trigonal Cd6Zn2Se5Te3 [#156] | DFT (PBEsol) (remark: without LO-TO splitting) | highest phonon wavenumber at q = 0 (without LO–TO splitting) 221 cm^-1
CrB-type vanadium monoboride, biaxially strained by +1.2% in the (100) plane | DFT (PBEsol) (remark: without LO-TO splitting) | highest phonon wavenumber at q = 0 (without LO–TO splitting) 768 cm^-1
ZnSnSb2 [I-42d] | PET-MAD-S 1.6+D3(BJ) (machine-learned potential) (remark: without LO-TO splitting) | highest phonon wavenumber at q = 0 (without LO–TO splitting) 211 cm^-1
MgGaTlSe2Te2 [C2] | hybrid DFT (HSE06) (remark: without LO-TO splitting) | highest phonon wavenumber at q = 0 (without LO–TO splitting) 257 cm^-1